Calculated properties

Compound, Case, Theory, Remark, Result
La-doped HfO2/SiO2/Si(001), "Si atom (bonded to 1 O at 1.64 Å, 1 Cl at 2.04 Å and 2 Si at 2.36 to 2.37 Å; bonded to the added Cl; 0.5 Å into the Si from the Si/SiO2 interface at the channel's lower face) at a Si dangling bond (backed by two Si and one O) with added Cl (charge 0; 0.4 Å into the amorphous SiO2 from the Si/SiO2 interface at the channel's lower face) in a stack", PBEsol ΔSCF on HSE06 geometries, atoms' shifts narrowly missed their lab check; one small model of the interface; the frozen core made Si's shifts 12% too large in test molecules, core-level Si 2p binding-energy shift (relative to the same atom without the defect) 0.58 eV; initial-state part of the Si 2p shift (relative to the same atom without the defect) 0.61 eV; final-state (screening) part of the Si 2p shift (relative to the same atom without the defect) -0.03 eV
1.5% biaxially tensile-strained SiO2/Si(001) stack, Si atom (bonded to 2 O at 1.68 to 1.86 Å and 2 Si at 2.38 Å; 4.7 Å from the defect's centre; 2.2 Å into the Si from the interface) at a Si vacancy (charge +2; 2.1 Å into the Si from the interface) in a stack, HSE06 ΔSCF, atoms' shifts narrowly missed their lab check; one small model of the interface; atoms move off their sites; the frozen core made Si's shifts 12% too large in test molecules, core-level Si 2p binding-energy shift (relative to the mean line inside the Si without the defect) 2.91 eV
monoclinic HfO2(001) on amorphous SiO2, Si atom (bonded to 3 O at 1.64 to 1.69 Å and 1 N at 1.67 Å; bonded to the added N; 0.6 Å into the amorphous SiO2 from the interface) at an O vacancy with added N (charge -1; 0.3 Å into the monoclinic HfO2 from the interface) in a stack, r2SCAN ΔSCF on HSE06 geometries, atoms' shifts narrowly missed their lab check; one small model of the interface; the frozen core made Si's shifts 12% too large in test molecules, core-level Si 2p binding-energy shift (relative to the same atom without the defect) -1.23 eV
pseudomorphic Si0.5Ge0.5/Si(001), Si atom (bonded to 2 Si at 2.38 Å and 1 Ge at 2.56 Å; 2.0 Å from the defect's centre; 0.7 Å into the Si from the interface) at a Si vacancy (charge -1; spin moment 1 μB; 0.7 Å into the Si0.5Ge0.5 from the interface) in a stack, HSE06 ΔSCF, "atoms' shifts narrowly missed their lab check; one small model of the interface; the mean of any spin-split line; includes a move of the unpaired electrons, which photoemission may not show; the frozen core made Si's shifts 12% too large in test molecules; includes this model's interface dipole", core-level Si 2p binding-energy shift (relative to the mean line inside the Si0.5Ge0.5 without the defect) -0.02 eV
SiO2/4H-SiC structure (polar faces) after nitridation, Si atom (bonded to 3 O at 1.62 to 1.64 Å and 1 C at 1.96 Å; 1.0 Å from the defect's centre; 1.4 Å into the amorphous SiO2 from the interface at the C face (000-1) of 4H-SiC) at an O vacancy (charge 0; 0.6 Å into the amorphous SiO2 from the interface at the C face (000-1) of 4H-SiC) in a stack, r2SCAN ΔSCF on HSE06 geometries, atoms' shifts narrowly missed their lab check; one small model of the interface; a lower structure may be missing; the frozen core made Si's shifts 12% too large in test molecules; includes this model's interface dipole, core-level Si 2p binding-energy shift (relative to the mean line inside the 4H-SiC without the defect) 2.23 eV
amorphous SiO2 on an amorphous InGaZnO4 substrate, Si atom (bonded to 3 O at 1.62 to 1.65 Å and 1 Si at 2.39 Å; 1.3 Å from the defect's centre; 3.8 Å into the amorphous SiO2 from the interface) at an O vacancy (charge 0; 3.2 Å into the amorphous SiO2 from the interface) in a stack, HSE06 ΔSCF, atoms' shifts narrowly missed their lab check; one small model of the interface; the frozen core made Si's shifts 12% too large in test molecules, core-level Si 2p binding-energy shift (relative to the mean line inside the amorphous SiO2 without the defect) -0.90 eV
SiO2/Si0.75Ge0.25(110) strained to Si, Si atom (bonded to 4 O at 1.59 to 1.63 Å; 3.4 Å from the defect's centre; 2.5 Å into the amorphous SiO2 from the interface) at interstitial H (charge -1; 0.1 Å into the Si0.75Ge0.25 from the interface) in a stack, r2SCAN ΔSCF on HSE06 geometries, atoms' shifts narrowly missed their lab check; one small model of the interface; the frozen core made Si's shifts 12% too large in test molecules, core-level Si 2p binding-energy shift (relative to the same atom without the defect) -0.73 eV